Simulation summary

compound, symmetry, system, method, remark, result
monoclinic In3Ga2P2As3, Cm, -, MACE-MPA-0 (machine-learned potential), -, shear modulus (Hill average) 27.78 GPa; Young's modulus (Hill average) 72.34 GPa; Poisson's ratio (Hill average) 0.302; Vickers hardness (empirical estimate) 4.195 GPa; longitudinal speed of sound in a polycrystal 4.455 km/s; transverse speed of sound in a polycrystal 2.373 km/s
monoclinic Mg4TeS3, Cm, -, PBEsol, -, mean electron effective mass 0.25 electron masses
B11 TiAg, P4/nmm, "V substituting for Ti, 1 in 16", HSE06, -, substitution energy 0.81 eV
tetragonal Mg3CrPt12, P4/mmm, "Co_Pt (site 3 of 5), 1 in every 24 substituted", r²SCAN, doubtful: the cell isn't fully relaxed, density of states within about 0.4 eV of the Fermi level 0.784 states/eV per atom; spin polarisation near the Fermi level 9.85 %; net spin moment of the cell 7.89 μB; largest spin moment on one atom 3.119 μB
monoclinic La2SeS3, Pc, -, PBEsol, -, theoretical band gap 0.00 eV
HfZrPd2Ge2, Pmn21, -, r²SCAN, -, shear modulus (Hill average) 82.52 GPa; Young's modulus (Hill average) 212.0 GPa; energy of mixing from ZrPdGe and HfPdGe in the Pnma structure 0.193 meV/atom; Poisson's ratio (Hill average) 0.284; longitudinal speed of sound in a polycrystal 5.170 km/s; transverse speed of sound in a polycrystal 2.837 km/s
tetragonal YbOBr, P4/nmm, "free-standing 2D crystal, 1 monolayer", SevenNet-l3i5+D3(BJ) (machine-learned potential), -, formation energy -2.14 eV per atom
ZrPdIn2, P4/mmm, "(110) surface, 4.5 Å film", HSE06, -, work function 4.17 eV
FeZn2, I41/amd, -, PBEsol, without LO-TO splitting, highest zone-center phonon frequency 256 cm⁻¹
orthorhombic PdAl2, Pnma, "Ga_Al (10-fold site), 1 in every 16 substituted", MS-B86bl, doubtful: it includes the strain energy of another functional's geometry, substitution energy 0.16 eV
(0001)-oriented trigonal Mg3Y2Au4 surface, P-3m1, slab thickness = 9.5 Å, r2SCAN+SOC, -, density of states within about 0.2 eV of the Fermi level 0.479 states/eV per atom
monoclinic CoIr5Cu2Al6, Pm, -, PBEsol+DMFT, -, largest lasting moment of a d shell in the paramagnet 0.481 μB; largest instantaneous moment of a d shell 1.532 μB; mass enhancement of the quasiparticles 1.199
Nb3Br8, -, free-standing 2D crystal, PBEsol, -, work function 4.36 eV
orthorhombic Ag9Cu, Pmmm, "B_i[0], 40-atom cell, Cu-rich growth conditions", LDA, doubtful: it includes the strain energy of another functional's geometry, formation energy 1.26 eV
Co3Ni3Si4, Pmm2, "neutral Ni vacancy (next to 2 Co, 3 Ni and 6 Si), 30-atom cell", r2SCAN+rVV10, -, density of states within about 0.4 eV of the Fermi level 0.559 states/eV per atom; spin polarisation near the Fermi level -16.57 %; net spin moment of the cell 7.819 μB; largest spin moment on one atom 1.345 μB
orthorhombic HfWSi, Pnma, "Ni_W, 1 in every 8 substituted", PET-OMat-S (machine-learned potential), -, substitution energy 0.17 eV
Pd2Au3In, Fddd, -, HISS, -, density of states within about 0.4 eV of the Fermi level 0.235 states/eV per atom
cubic Mg2Pt6B, Fm-3m, "Cd_Mg, 1 in every 8 substituted", r²SCAN, -, substitution energy 1.39 eV
Au3Sn2Sb, C2/c, "(100) surface, 10.2 Å film", HSE06, doubtful: it includes the strain energy of another functional's geometry, surface energy 0.40 J/m²
(010)-oriented monoclinic GeSi5 surface, P21/m, H-terminated 3.9 Å slab, mBEEF, -, electron affinity 3.01 eV
(100)-oriented monoclinic BaIrCu surface, C2/m, slab thickness = 10.6 Å, r2SCAN+SOC, -, density of states within about 0.2 eV of the Fermi level 0.522 states/eV per atom
La3In2, -, "film, in (010) orientation,, thickness of about 7 Å, with substitution of the outermost In by Ga", HSE06, -, theoretical band gap 0.00 eV
PtNi3Cu2Al4, P3m1, -, PBEsol, -, volume 13.6 Å³ per atom
(100)-oriented tetragonal Zr4Ru surface, I4/m, slab thickness = 11.7 Å, optB88-vdW, -, work function 3.85 eV